DFT results

initially bare bixbyite Y2O3(111), after replacing 3.1 O per nm² by 2 Br each, 1.94 nm² cell / rev-vdW-DF2//r2SCAN+rVV10 (remark: a rebuilt layer, which a real surface needn't reach) / shift of the vacuum level from the unmodified surface (against the potential deep in the slab) 1.44 eV
4H-SiC, sodium substitutional on carbon, 4H, h-site C, charge +2, 1 unpaired electron, Na relaxed away from the site, interstitial-plus-vacancy-like / DFT-r2SCAN / distance from Na to Si (the nearest Si among the neighbors of Na and of its starting site) 2.30 Å / stretching force constant between Na and Si (the nearest Si among the neighbors of Na and of its starting site) 8.4 eV/Å² / distance from Na to C (the 2 nearest C among the neighbors of Na and of its starting site) 2.39 Å / stretching force constant between Na and C (the 2 nearest C among the neighbors of Na and of its starting site) 2.0 eV/Å² / distance from Na to Si (the 2nd to 3rd nearest Si among the neighbors of Na and of its starting site) 2.41 Å / stretching force constant between Na and Si (the 2nd to 3rd nearest Si among the neighbors of Na and of its starting site) 6.7 eV/Å²
monoclinic Hf0.5Zr0.5O2 of space group P21/c doped with Y at a 12.5% cation-site fraction and F at a 6.25% anion-site fraction, fully relaxed Hf14Zr14Y4O60F4 supercell, one special quasi-random structure / r2SCAN+rVV10 / monoclinic angle 99.2 degrees / volume per cation site 35.52 Å³
SiO2 on the polar planes of SiC (4H polytype), C atom (bonded to 3 Si at 1.79 to 1.80 Å; 2.3 Å from the defect's centre; 1.0 Å into the 4H-SiC from the interface at the Si face (0001) of 4H-SiC) at a Si vacancy with added 3 H (charge -1; 3.4 Å into the 4H-SiC from the interface at the Si face (0001) of 4H-SiC) in a stack / PBEsol ΔSCF on HSE06 geometries (remark: atoms' shifts narrowly missed their lab check; one small model of the interface) / core-level C 1s binding-energy shift (relative to the same atom without the defect) -1.96 eV / initial-state part of the C 1s shift (relative to the same atom without the defect) -1.91 eV / final-state (screening) part of the C 1s shift (relative to the same atom without the defect) -0.05 eV